With ωB97X-D3(BJ), we obtain for gas-phase ligand exchange between Al(CH3)2Cl and Zn(C2H5)2 to form Al(C2H5)(CH3)2 and Zn(C2H5)Cl a d(Al–C) of the new bond in the first product of 1.96 angstrom, a BO_Mayer(Al–C) of the new bond in product 1 of 1.01, a Hirshfeld partial charge on the Al atom of the first product of 0.58 e, a Zn-Cl bond length in the second product (bond formed by the reaction) of 2.11 angstrom, a Mayer bond order of the new Zn-Cl bond in the second product of 1.02 and a q(Zn) (Hirshfeld, second product) of 0.50 e.